Relaxed structures from a DFT study of the Al vacancy at the As core of the 30° Shockley partial in AlAs (F-43m)

They can include metastable forms and reference structures, such as a clean host or a free molecule. Learned potentials proposed many of the starting structures, and made any amorphous part.

The defect in the dipole's cell (Al287As288, net moment 1 μB), relaxed in r2SCAN:
575
Lattice="21.4726 -19.6914 0.9582 20.3661 19.6914 -0.876 0 0 16.0645" pbc="T T T"
As 12.511 9.397 -0.376
Al 14.848 10.218 -0.253
Al 28.774 10.265 -0.314
As 17.212 6.131 -0.206
As 24.19 6.138 -0.176
Al 19.539 6.948 -0.174
Al 26.502 6.958 -0.231
As 19.518 9.407 -0.186
As 26.473 9.42 -0.232
Al 21.841 10.228 -0.18
As 14.878 12.683 -0.227
Al 17.212 13.504 -0.151
Al 24.166 13.514 -0.173
Al 24.258 3.678 -0.121
As 21.85 12.689 -0.143
As 17.279 15.965 -0.06
As 24.204 15.976 -0.097
Al 19.612 16.802 -0.036
As 12.829 -0.463 0.093
Al 26.911 -2.864 0.222
Al 13 -2.912 0.265
As 29.346 -6.963 0.383
Al 10.726 -6.201 0.443
As 31.694 -3.603 0.37
Al 31.674 -6.089 0.475
As 10.727 -3.756 0.464
As 8.408 -6.976 0.601
Al 6.145 -2.875 0.734
Al 34.049 -2.823 0.829
As 6.192 -0.39 0.947
Al 3.921 0.471 0.922
As 41.279 -0.425 1.074
Al 38.978 0.408 1.136
As 34.212 -0.378 1.23
As 4.227 2.901 1.217
Al 6.593 3.642 1.337
As 6.663 6.113 1.379
Al 34.543 3.751 1.477
As 34.584 6.202 1.511
As 32.236 3.022 1.635
Al 9.007 6.913 1.556
Al 11.349 10.255 1.609
As 11.438 2.807 1.698
As 13.706 6.13 1.712
Al 29.954 7.021 1.656
As 29.938 9.47 1.674
Al 13.755 3.67 1.794
Al 27.724 3.686 1.826
As 20.706 6.13 1.841
As 27.664 6.15 1.769
Al 16.037 6.95 1.79
Al 23.024 6.948 1.832
As 16.025 9.41 1.767
As 22.995 9.406 1.824
Al 18.354 10.227 1.821
Al 25.309 10.225 1.785
As 25.303 12.682 1.822
As 9.433 -0.525 1.866
As 30.082 -0.431 1.918
As 18.449 2.858 1.886
As 25.421 2.86 1.891
Al 20.771 3.672 1.899
As 18.372 12.688 1.858
Al 20.696 13.511 1.875
Al 23.075 16.809 1.939
As 23.255 -0.424 2.031
Al 18.573 0.404 2.027
Al 25.562 0.402 2
As 20.753 15.973 1.962
As 16.255 -0.417 2.054
Al 11.625 0.371 2.08
As 18.758 -16.82 2.212
Al 21.072 -15.988 2.177
Al 21.142 -6.15 2.246
As 21.083 -3.693 2.172
Al 16.427 -2.871 2.192
Al 23.4 -2.878 2.178
As 21.143 -13.528 2.251
Al 16.527 -12.69 2.308
Al 23.465 -12.706 2.262
As 16.533 -10.235 2.327
As 23.493 -10.247 2.284
Al 18.846 -9.422 2.284
Al 25.824 -9.44 2.329
As 18.826 -6.965 2.26
As 25.817 -6.979 2.295
Al 14.178 -6.155 2.337
As 14.131 -3.699 2.289
As 28.102 -3.695 2.269
Al 30.424 -2.834 2.306
Al 32.213 0.669 2.303
Al 11.886 -9.417 2.449
Al 28.145 -6.154 2.366
Al 9.521 -2.861 2.438
As 30.5 -10.297 2.468
As 11.865 -6.957 2.466
As 32.843 -6.955 2.513
Al 7.241 -6.184 2.628
Al 35.187 -6.164 2.729
As 7.252 -3.74 2.704
As 35.243 -3.702 2.818
Al 37.597 -2.889 2.914
As 2.88 -0.415 2.963
Al 0.571 0.414 3.03
Al 7.526 0.417 2.951
As 37.819 -0.434 3.121
Al 35.517 0.372 3.219
As 7.801 2.846 3.344
As 35.663 2.855 3.445
Al 33.429 7.008 3.534
Al 10.178 3.596 3.625
As 10.182 6.078 3.601
As 12.517 9.415 3.643
Al 31.142 3.829 3.674
As 31.1 6.264 3.661
Al 12.512 6.939 3.697
Al 28.779 10.253 3.702
As 14.946 2.852 3.833
As 28.887 2.861 3.823
As 17.213 6.131 3.812
As 24.191 6.135 3.837
Al 19.539 6.947 3.844
Al 26.502 6.96 3.782
As 19.517 9.406 3.831
As 26.472 9.418 3.782
Al 14.852 10.233 3.764
Al 21.838 10.225 3.837
As 14.874 12.698 3.792
Al 24.162 13.509 3.846
As 21.946 2.855 3.915
Al 17.274 3.673 3.881
Al 24.255 3.676 3.891
As 21.846 12.686 3.874
Al 17.208 13.51 3.869
As 24.205 15.973 3.93
As 19.779 -0.42 4.028
As 26.691 -0.424 4.041
Al 22.083 0.399 4.021
Al 28.994 0.381 3.962
As 17.265 15.97 3.965
Al 19.597 16.803 3.984
Al 15.076 0.401 4.058
As 22.22 -16.814 4.179
Al 17.599 -15.997 4.233
Al 24.544 -15.977 4.198
As 17.607 -3.696 4.193
As 24.58 -3.701 4.208
Al 19.913 -2.875 4.167
Al 26.902 -2.872 4.244
As 12.752 -0.43 4.157
As 17.669 -13.532 4.3
As 24.628 -13.52 4.273
Al 19.983 -12.708 4.266
Al 26.967 -12.722 4.339
As 27.002 -10.255 4.349
As 20.004 -10.247 4.288
Al 15.375 -9.427 4.344
Al 22.324 -9.428 4.288
As 15.354 -6.974 4.326
As 22.311 -6.97 4.262
Al 17.662 -6.152 4.266
Al 24.637 -6.159 4.289
Al 12.947 -2.879 4.289
As 13.063 -10.237 4.425
As 29.35 -6.955 4.398
As 31.71 -3.593 4.382
Al 29.337 -9.433 4.452
Al 10.689 -6.133 4.482
Al 31.68 -6.083 4.488
As 10.637 -3.655 4.486
As 8.397 -6.987 4.615
Al 6.155 -2.896 4.753
Al 34.088 -2.852 4.832
As 6.351 -0.432 4.932
Al 32.283 0.669 4.893
Al 4.051 0.427 4.986
As 41.229 -0.423 5.097
Al 38.927 0.41 5.167
As 4.251 2.883 5.235
As 34.422 -0.443 5.263
Al 6.598 3.696 5.322
As 6.659 6.154 5.404
Al 34.566 3.757 5.476
As 34.591 6.207 5.524
Al 9.005 6.939 5.572
Al 11.351 10.267 5.626
As 11.394 2.786 5.71
As 32.278 3.002 5.654
As 13.696 6.117 5.73
Al 29.948 7.02 5.688
As 29.936 9.463 5.697
Al 13.738 3.651 5.807
Al 27.713 3.686 5.816
As 27.657 6.148 5.783
Al 16.032 6.943 5.805
Al 23.028 6.946 5.847
As 16.021 9.405 5.782
As 22.994 9.403 5.84
Al 18.351 10.222 5.837
Al 25.308 10.215 5.802
As 25.296 12.671 5.841
As 18.466 2.86 5.901
As 25.411 2.858 5.904
Al 20.783 3.675 5.915
As 20.711 6.132 5.857
As 18.369 12.683 5.872
Al 20.691 13.507 5.891
As 16.334 -0.425 6.029
As 30.277 -0.364 5.961
Al 18.627 0.406 6.023
Al 25.528 0.399 6.028
As 20.743 15.968 5.975
Al 23.058 16.809 5.953
As 23.23 -0.428 6.053
As 18.744 -16.818 6.229
Al 21.06 -15.987 6.195
As 21.081 -3.695 6.189
Al 16.444 -2.88 6.192
Al 23.397 -2.882 6.196
Al 11.648 0.376 6.229
As 21.14 -13.526 6.267
Al 16.533 -12.69 6.322
Al 23.462 -12.699 6.28
As 16.535 -10.236 6.344
As 23.495 -10.24 6.301
Al 18.848 -9.423 6.3
Al 25.826 -9.431 6.348
As 18.826 -6.967 6.277
As 25.825 -6.967 6.312
Al 14.189 -6.176 6.336
Al 21.142 -6.152 6.263
As 14.149 -3.722 6.26
As 28.127 -3.672 6.282
Al 30.455 -2.796 6.318
Al 11.895 -9.455 6.442
As 11.886 -7.01 6.429
Al 28.156 -6.138 6.382
As 30.501 -10.277 6.487
As 32.842 -6.946 6.532
Al 7.238 -6.214 6.647
Al 9.54 -3.009 6.616
As 7.234 -3.77 6.74
Al 35.185 -6.158 6.756
As 35.232 -3.696 6.86
Al 37.584 -2.879 6.942
As 2.848 -0.415 6.957
Al 0.557 0.42 7.024
Al 7.348 0.437 7.03
As 37.774 -0.419 7.178
As 9.532 -0.604 7.253
Al 35.47 0.434 7.306
As 7.775 2.858 7.338
As 35.661 2.895 7.474
Al 10.165 3.606 7.641
As 10.175 6.085 7.614
Al 33.426 7.001 7.552
Al 31.119 3.762 7.667
As 31.109 6.214 7.67
Al 12.509 6.941 7.711
As 12.516 9.417 7.658
Al 28.771 10.239 7.721
As 14.969 2.856 7.838
As 28.852 2.884 7.83
As 17.22 6.14 7.826
Al 26.499 6.947 7.802
As 19.517 9.408 7.848
As 26.467 9.405 7.8
Al 14.853 10.228 7.78
As 14.88 12.691 7.807
Al 29.027 0.433 7.913
As 21.948 2.854 7.936
Al 17.29 3.685 7.889
Al 24.259 3.674 7.912
As 24.188 6.132 7.857
Al 19.545 6.951 7.859
Al 21.838 10.223 7.853
As 21.838 12.682 7.892
Al 17.213 13.508 7.884
Al 24.152 13.5 7.861
As 24.174 15.959 7.944
As 26.725 -0.415 8.029
Al 15.243 0.412 8.04
As 17.277 15.968 7.976
Al 19.608 16.804 8.003
As 13 -0.471 8.104
As 19.773 -0.419 8.06
Al 22.078 0.398 8.051
As 22.219 -16.81 8.19
Al 24.547 -15.979 8.202
As 17.606 -3.698 8.208
As 24.587 -3.697 8.223
Al 19.912 -2.875 8.184
Al 17.605 -15.989 8.258
As 17.671 -13.526 8.32
As 24.627 -13.52 8.286
Al 19.985 -12.705 8.285
As 20.007 -10.244 8.306
Al 22.327 -9.426 8.307
As 15.35 -6.98 8.341
As 22.314 -6.967 8.28
Al 17.66 -6.155 8.283
Al 24.641 -6.157 8.307
Al 13.025 -2.933 8.283
Al 26.911 -2.866 8.253
Al 26.962 -12.712 8.363
As 13.052 -10.237 8.449
As 26.998 -10.248 8.372
Al 15.369 -9.434 8.36
As 29.346 -6.954 8.418
As 31.695 -3.599 8.403
Al 29.334 -9.43 8.473
Al 10.749 -6.311 8.482
Al 31.675 -6.084 8.508
As 10.787 -3.9 8.477
As 8.405 -7.01 8.631
Al 6.107 -2.903 8.763
Al 34.05 -2.82 8.862
As 6.15 -0.434 8.964
Al 3.91 0.444 9.019
As 41.274 -0.424 9.118
Al 38.975 0.409 9.173
As 34.213 -0.376 9.26
As 4.231 2.888 9.252
Al 6.591 3.682 9.332
As 6.655 6.141 9.425
Al 34.543 3.751 9.511
As 34.583 6.202 9.546
Al 9.003 6.927 9.593
Al 11.349 10.261 9.644
As 11.444 2.816 9.696
As 32.235 3.023 9.668
As 13.71 6.135 9.74
Al 29.954 7.012 9.692
As 29.939 9.46 9.713
As 9.607 -0.615 9.791
Al 13.768 3.676 9.81
As 27.663 6.146 9.804
Al 16.042 6.953 9.821
As 16.026 9.413 9.8
Al 25.312 10.223 9.817
As 18.46 2.861 9.92
As 25.42 2.858 9.925
Al 20.779 3.677 9.933
Al 27.723 3.683 9.861
As 20.71 6.134 9.875
Al 23.028 6.949 9.865
As 22.997 9.408 9.857
Al 18.355 10.228 9.855
As 18.371 12.689 9.893
As 25.307 12.68 9.851
Al 20.695 13.51 9.912
As 30.08 -0.431 9.951
Al 11.803 0.398 10.024
Al 25.562 0.401 10.035
As 20.748 15.971 10.002
Al 23.068 16.807 9.982
As 16.335 -0.425 10.088
As 23.255 -0.424 10.068
Al 18.629 0.408 10.065
As 18.755 -16.818 10.247
Al 21.068 -15.986 10.213
As 21.084 -3.692 10.206
Al 16.462 -2.882 10.217
Al 23.402 -2.878 10.212
As 21.142 -13.526 10.286
Al 16.526 -12.692 10.341
Al 23.465 -12.706 10.299
As 23.492 -10.247 10.32
Al 18.846 -9.423 10.316
As 18.826 -6.966 10.294
As 25.816 -6.979 10.335
Al 21.143 -6.149 10.279
As 14.174 -3.733 10.291
As 28.1 -3.693 10.304
Al 30.423 -2.833 10.34
Al 32.213 0.669 10.335
As 16.532 -10.236 10.362
Al 25.823 -9.441 10.374
Al 14.198 -6.186 10.361
Al 28.144 -6.152 10.402
Al 9.575 -3.017 10.395
As 30.499 -10.285 10.506
Al 11.899 -9.46 10.489
As 11.895 -7.014 10.506
As 32.843 -6.951 10.548
Al 7.248 -6.196 10.651
As 7.266 -3.744 10.719
Al 35.186 -6.162 10.764
Al 7.523 0.395 10.845
As 35.241 -3.701 10.852
Al 37.594 -2.888 10.949
As 2.853 -0.421 11.038
Al 0.555 0.417 11.083
As 37.813 -0.433 11.156
Al 35.512 0.372 11.253
As 7.822 2.809 11.318
As 35.661 2.856 11.48
Al 10.187 3.571 11.643
As 10.185 6.057 11.628
Al 33.431 7.003 11.576
Al 31.142 3.827 11.709
As 31.102 6.263 11.698
Al 12.51 6.928 11.727
As 12.515 9.406 11.675
Al 28.782 10.258 11.737
As 17.213 6.132 11.844
Al 26.505 6.964 11.816
As 26.476 9.425 11.815
Al 14.849 10.227 11.798
As 14.871 12.693 11.826
As 14.945 2.85 11.858
As 28.887 2.861 11.858
Al 17.277 3.676 11.911
Al 24.257 3.679 11.926
As 24.194 6.139 11.872
Al 19.541 6.95 11.878
As 19.521 9.409 11.864
Al 21.844 10.231 11.87
As 21.858 12.693 11.907
Al 17.205 13.507 11.903
Al 24.177 13.519 11.877
Al 28.993 0.381 11.996
As 21.948 2.858 11.951
As 17.262 15.968 11.999
As 24.236 15.983 11.958
Al 19.593 16.801 12.02
As 12.841 -0.469 12.093
As 19.788 -0.418 12.083
As 26.689 -0.423 12.077
Al 15.146 0.406 12.063
Al 22.09 0.402 12.065
As 22.22 -16.812 12.214
Al 24.548 -15.983 12.224
As 17.613 -3.697 12.235
As 24.578 -3.7 12.244
Al 19.918 -2.874 12.205
Al 17.596 -15.996 12.268
As 17.666 -13.53 12.335
As 24.628 -13.526 12.31
Al 19.98 -12.706 12.299
As 20.002 -10.245 12.323
Al 22.322 -9.426 12.322
As 22.309 -6.968 12.297
Al 17.667 -6.153 12.303
Al 24.635 -6.158 12.325
Al 13.009 -2.917 12.277
Al 26.901 -2.871 12.279
Al 26.97 -12.741 12.395
As 27.003 -10.269 12.396
Al 15.377 -9.429 12.382
As 15.358 -6.975 12.367
As 29.348 -6.958 12.434
As 31.708 -3.595 12.416
As 13.067 -10.243 12.478
Al 29.335 -9.437 12.492
Al 10.71 -6.17 12.501
Al 31.677 -6.085 12.523
As 10.699 -3.683 12.46
As 8.405 -6.975 12.647
Al 6.186 -2.864 12.77
Al 34.085 -2.854 12.865
Al 32.282 0.668 12.925
As 6.457 -0.404 12.967
Al 4.106 0.418 13.015
As 41.21 -0.425 13.138
Al 38.914 0.411 13.205
As 34.419 -0.445 13.297
As 4.256 2.868 13.262
Al 6.618 3.591 13.336
As 6.678 6.073 13.448
Al 34.566 3.756 13.512
As 34.592 6.206 13.565
Al 9.008 6.907 13.605
As 11.352 2.685 13.735
As 32.278 3 13.688
Al 29.95 7.027 13.722
As 29.938 9.474 13.733
Al 11.347 10.254 13.659
Al 13.715 3.604 13.84
Al 27.715 3.69 13.849
As 13.678 6.081 13.759
As 27.66 6.153 13.817
Al 16.019 6.924 13.838
As 16.015 9.39 13.814
Al 25.326 10.245 13.834
As 18.461 2.861 13.935
As 25.413 2.861 13.938
Al 20.781 3.678 13.949
As 20.715 6.137 13.89
Al 23.034 6.958 13.88
As 23.009 9.42 13.873
Al 18.347 10.216 13.869
As 18.37 12.678 13.904
As 25.334 12.714 13.871
Al 20.694 13.506 13.921
As 30.276 -0.365 13.994
As 20.753 15.967 14.004
Al 23.073 16.806 13.979
As 16.305 -0.422 14.084
As 23.231 -0.426 14.095
Al 11.674 0.239 14.103
Al 18.61 0.407 14.069
Al 25.529 0.402 14.065
Al 21.059 -15.985 14.227
As 21.079 -3.693 14.229
Al 16.441 -2.878 14.229
Al 23.396 -2.879 14.232
As 18.742 -16.818 14.262
As 21.137 -13.525 14.3
Al 23.458 -12.698 14.31
As 23.493 -10.24 14.333
Al 18.847 -9.421 14.336
As 18.824 -6.963 14.317
As 25.825 -6.97 14.347
Al 21.14 -6.15 14.299
As 14.142 -3.708 14.306
As 28.126 -3.673 14.316
Al 16.532 -12.687 14.358
As 16.534 -10.232 14.384
Al 25.826 -9.434 14.384
Al 14.19 -6.164 14.374
Al 28.155 -6.139 14.416
Al 30.453 -2.797 14.352
As 30.499 -10.302 14.52
Al 11.893 -9.434 14.487
As 11.881 -6.981 14.483
Al 9.655 -2.887 14.54
As 32.838 -6.957 14.565
Al 7.281 -6.143 14.68
Al 35.181 -6.164 14.789
As 7.327 -3.653 14.758
As 35.228 -3.701 14.893
Al 37.58 -2.882 14.975
As 2.858 -0.418 14.958
Al 0.563 0.422 15.043
As 37.767 -0.423 15.213
As 7.814 0.193 15.222
Al 35.466 0.433 15.34
As 7.797 2.749 15.4
As 35.662 2.892 15.507
As 10.171 6.036 15.642
Al 33.425 7.012 15.588
Al 10.191 3.544 15.705
Al 31.12 3.765 15.7
As 31.111 6.218 15.702
Al 12.503 6.917 15.744
Al 29.029 0.434 15.946
As 14.944 2.848 15.876
As 28.854 2.886 15.862
Al 17.272 3.675 15.922
As 21.946 2.856 15.969
As 19.755 -0.417 16.102
As 26.728 -0.414 16.062
Al 15.125 0.4 16.066
Al 22.066 0.4 16.087
As 22.226 -16.81 16.219
Al 24.553 -15.974 16.225
Al 19.901 -2.873 16.222
Al 17.605 -15.989 16.291
As 24.627 -13.519 16.312
Al 19.984 -12.705 16.317
As 20.007 -10.244 16.339
Al 22.326 -9.426 16.338
As 22.315 -6.967 16.312
Al 24.64 -6.154 16.338
Al 17.653 -6.148 16.321
As 17.59 -3.69 16.253
As 24.588 -3.695 16.256
As 17.671 -13.526 16.353
Al 26.971 -12.739 16.386
As 27.002 -10.269 16.399
Al 15.366 -9.421 16.398
As 15.341 -6.963 16.385
As 13.049 -10.222 16.489
Al 29.334 -9.441 16.502
